Computed values

Q: What does DFT-PBEsol give for trigonal ordered In0.25Ga0.75P0.5As0.5 in No. 156?
A: The lowest optical phonon at the zone centre (negative if imaginary) is 39.11 cm⁻¹, the mean lattice thermal conductivity at 300 K is 14.51 W/(m K), the lattice thermal conductivity across the c axis at 300 K is 16.70 W/(m K) and the mean lattice thermal conductivity at 300 K with a single isotope of each element is 14.72 W/(m K).